Task: estimate the RPBE result for Σ3 (112)[11̄0] symmetric tilt grain boundary of CsCl-structured RuAl with substitutional S on Al sites (1.15 solute atoms/nm²) (remark: not checked against measurements).
Answer: segregation energy from the same sort of site in bulk RuAl (negative if bound) (most stable site) -0.33 eV